First-principles data

At the Boltzmann equation in PET-MAD, on a structure that the potential relaxed and DFT didn't level, Ga2GeN4Zn (I-42m) (temperature: 300) shows a ratio of coherences' conductivity κ_C to total lattice thermal conductivity at 300 K (Boltzmann equation, machine-learned force field) of 0.32 %, a fraction of the scattering of heat-carrying phonons arising from four-phonon (4ph) processes at 300 K in a Boltzmann transport calculation with a machine learning interatomic potential (MLIP) of 3.7 %, a Λ_50 at 300 K (phonon BTE, MLIP) of 333.7 nm, a lattice thermal conductivity κ_a at 300 K (Boltzmann transport, ML potential) of 89.89 W/mK, a κ_L along b at 300 K (BTE, MLIP) of 89.89 W/mK and a κ_L along c at 300 K (MLIP-BTE) of 91.82 W/mK. At the r²SCAN+U level, the (001) surface of FeKMn2O6 (C2/m) shows a γ_surf of 0.38 J m⁻². At the r2SCAN meta-GGA level, Cs2Rb2Se (R-3m) shows a K_0 of 5 GPa. According to DFT (PBEsol), Hg2Yb (P6/mmm) has a modulus of rigidity (G) of 25 GPa and a Young's modulus E of 66 GPa. At the r2SCAN meta-GGA level, Cs2Bi2V2WO12 (C2/c) shows a cell volume per atom of 18.2 Å^3/atom. According to r2SCAN meta-GGA, the (111) surface of Y4ZrIr2 (C2/c) has a WF of 2.85 eV. At the HSE06 hybrid DFT level, AcAs (Fm-3m) shows a computed lowest direct bandgap of 0.70 eV. At the r2SCAN meta-GGA level, Mg2MoO4 (Fd-3m) shows a magnetic moment of 0.00 μB/atom. At the DFT (PBEsol) level, ordered Tc3Ge0.5Si0.5 (P4/mmm) shows an enthalpy of formation of -0.17 eV atom⁻¹. According to r2SCAN meta-GGA, AlB2O6Y (R-3) has a cell volume per atom of 9.7 Å^3/atom. According to r²SCAN+rVV10, AlSe2Te4Y3 (Cmc21) (temperature: 300) has a lattice contribution to the c-axis thermal conductivity at 300 K from Boltzmann transport theory at the r2SCAN level of 2.68 W/mK. At the r2SCAN meta-GGA level, the (110) surface of TiZn2In (P4/mmm) shows a γ_surf of 1.41 J m⁻². According to r²SCAN+DMFT at 600 K with a fixed double counting, Fe3Ti (Fm-3m) (double counting: fixed, bands: r2scan, kelvin: 600) has a change in resistivity ρ on lowering the assumed scattering rate from Γ to Γ/10 of 20 %, a thermoelectric power factor S²σ of the paramagnetic phase at 600 K from DMFT of 0.0 μW/(cm K²) and an electronic contribution to the thermal conductivity of the paramagnetic phase at 600 K (DMFT) of 13.7 W/mK. At the an independent-particle absorption spectrum (r²SCAN, shifted to HSE06's gap) level, CuIn2Se3Cl (Cm) shows a computed absorption onset offset E_onset − E_g of 0.04 eV, a birefringence Δn at 589 nm of 0.076 and a n at 589 nm of 2.73. At the r²SCAN+rVV10 level, Bi2Hg4TaF12 (P1) shows a cell volume per atom of 17.8 Å^3/atom. According to HSE06 hybrid DFT, AsFeSe (P21/c) has a computed band gap of 1.14 eV. Experiment gives it a band gap of 0.6 eV (arsenopyrite type, ceramic, thermal gap, from resistivity at 600-900 K, resistivity vs temperature). At the r²SCAN+U level, CuO2Zn (C2) shows a modulus of rigidity (G) of 48 GPa and a Young's modulus E of 129 GPa. At the r²SCAN+rVV10 level, Bi4K8Sn (Fd-3m) (temperature: 300) shows a r2SCAN-BTE phonon thermal conductivity at 300 K, maximised over all directions of 0.70 W/mK, a mean κ_lat at 300 K with no phonon–isotope scattering (r2SCAN phonon BTE) of 0.70 W/mK, a τ_4ph⁻¹/τ_tot⁻¹ for heat-carrying modes (r2SCAN-BTE, T = 300 K) of 6.5 %, a phonon mean-free-path at a normalised accumulated thermal conductivity of 0.5 at 300 K (Peierls–Boltzmann equation, r²SCAN) of 43.4 nm, a lattice contribution to the thermal conductivity along a at 300 K (Boltzmann transport, r2SCAN functional) of 0.70 W/mK and a component of the lattice thermal conductivity tensor along b at 300 K (DFT-r2SCAN, BTE) of 0.70 W/mK. According to r²SCAN+rVV10, AlKSb4 (Pnma) has a K_0 of 26 GPa. At the r2SCAN meta-GGA level, the (110) surface of O24Sn13 (P42/m) shows a γ_surf of 1.30 J m⁻². At the r2SCAN meta-GGA level, Mo6S6Se2Th (P-1) shows a density ρ of 6.75 g/cm^3, an energy relative to the most stable decomposition products of -1 meV per atom and a crystal binding energy relative to isolated atoms of 5.21 eV atom⁻¹. According to r²SCAN+U, FeO6WZn2 (P1) has a K_0 of 157 GPa. At the Boltzmann equation in PET-MAD, on a structure that the potential relaxed and DFT didn't level, BiCo2NaNb2Sb2 (P3m1) (temperature: 300) shows a ratio of coherences' conductivity κ_C to total lattice thermal conductivity at 300 K (Boltzmann equation, machine-learned force field) of 4.00 %, a fraction of the scattering of heat-carrying phonons arising from four-phonon (4ph) processes at 300 K in a Boltzmann transport calculation with a machine learning interatomic potential (MLIP) of 6.0 %, a Λ_50 at 300 K (phonon BTE, MLIP) of 25.8 nm, a lattice thermal conductivity κ_a at 300 K (Boltzmann transport, ML potential) of 4.38 W/mK, a κ_L along b at 300 K (BTE, MLIP) of 4.38 W/mK and a κ_L along c at 300 K (MLIP-BTE) of 0.61 W/mK. At the r²SCAN+U level, LiMoO3 (Cc) shows a cell volume per atom of 10.2 Å^3/atom. According to r2SCAN meta-GGA, the (110) surface of Li2Ba4SrGa2P4H2S2 (Imm2) has a γ_surf of 0.78 J m⁻². According to r²SCAN+rVV10, AsBi2S2 (C2/m) has a magnetic moment of 0.00 μB/atom. At the HSE06 hybrid DFT level, CoLaO6PbRu (Pc) shows a computed band gap of 1.67 eV. According to r2SCAN meta-GGA, La5Bi2O6 (I4/mmm) has a minimum ħω_p over polarizations of 0.03 eV, a principal plasma energy ratio ħω_p,mid/ħω_p,max of 1, a solar absorption efficiency of a flat surface of 55 %, a visible light transmission (VLT) at 10 nm film thickness of 94 %, a localised surface plasmon Q factor (−ε_1/ε_2) for 633 nm light of 0.00 and a R at 633 nm of 36 %. According to r²SCAN+rVV10, Ba3P2S8 (P21/c) has a modulus of rigidity (G) of 20 GPa and a Young's modulus E of 51 GPa. According to r2SCAN meta-GGA, the (210) surface of B20 MnSi (P213) has a γ_surf of 1.85 J m⁻². At the DFT (PBEsol) level, Sm2BeO4 (Pna21) shows a K_0 of 139 GPa. According to r²SCAN+rVV10, HfRaSe3 (Pnma) has an enthalpy of formation of -1.89 eV atom⁻¹.